HSE06 gives a neutral Ni vacancy defect in hexagonal Sr2NiCuSb2 (space group P-6m2, no. 187) (24 atoms per supercell) (remark: doubtful) a DOS within ~0.4 eV of E_F of 0.242 states/eV per atom.
BEEF-vdW predicts that a neutral Cu vacancy defect (site 3 of 3) in tetragonal La2Cu4Zn3In (space group P-4m2, no. 115) (30 atoms per supercell) has a DOS within ~0.4 eV of E_F of 0.696 states/eV per atom.
PBEsol gives monoclinic RhCu2Zn5 (space group C2/m, no. 12) a DOS within ~0.4 eV of E_F of 0.289 states/eV per atom.
HSEsol predicts that substitutional As on the S site (site 3 of 3) in monoclinic Ag2GaS3 (space group Cc, no. 9) (1 out of 24) has a DOS within ~0.4 eV of E_F of 0.399 states/eV per atom.
r²SCAN predicts that a neutral Zr vacancy defect (site 3 of 3) in trigonal Hf3Zr3C2N4 (space group P3m1, no. 156) (36 atoms per supercell) has a DOS within ~0.4 eV of E_F of 0.224 states/eV per atom.
HSE06 gives Ti substituting for Ru in YRuSi (space group P4/nmm) (1 in 8) a DOS within ~0.4 eV of E_F of 0.495 states/eV per atom.
HSE06 predicts that a neutral Ir vacancy defect (site 2 of 7) in orthorhombic Fe3Ir13 (space group Amm2, no. 38) (32 atoms per supercell) has a DOS within ~0.4 eV of E_F of 0.614 states/eV per atom, a spin polarisation near the Fermi level of 2.14 % and a largest atomic spin magnetic moment of 3.634 Bohr magnetons.
HSE06 predicts that the neutral Al self-interstitial in tetragonal Ga2Al (space group P4/mmm, no. 123) (54 atoms per supercell) has a DOS within ~0.4 eV of E_F of 0.332 states/eV per atom.